Ba on Hf's site next to C on O's site in monoclinic HfO2 (P21/c) was studied in HSE06 (remark: the host may rearrange around Ba_Hf–C_O(+4); Ba_Hf–C_O(+4) may not be converged; the host may rearrange around C_O(+6); C_O(+6) may not be converged), where its E_bind (positive if bound) for (Ba(Hf)–C(O))•••• formed from Ba(Hf)′′ + C(O)•••••• equals 4.23 eV.